C16H19BrO3 (P-1) / r2SCAN+rVV10 / average partial charge on carbon by Bader partitioning 0.19 e / average partial charge on hydrogen by Bader partitioning 0.03 e / average partial charge on oxygen by Bader partitioning -1.17 e / average partial charge on bromine by Bader partitioning -0.08 e
Sc3IrAg2 (Cmmm) / r2SCAN meta-GGA / Sc 3d projected DOS at the Fermi level (states/eV per Sc atom) 0.66 / Ir 5d projected DOS at the Fermi level (states/eV per Ir atom) 0.27 / Ag 4d projected DOS at the Fermi level (states/eV per Ag atom) 0.071